compound, case, theory, remark, energy change on moving the defect from bulk silicon to its segregation site (negative if trapped) [eV]
diffusion of the interstitial H along the Σ19 (331)[1-10] symmetric tilt grain boundary in diamond-cubic Si, charge state 0, DD-PBE0, not checked against measurements; its electronic state is unsure, -0.42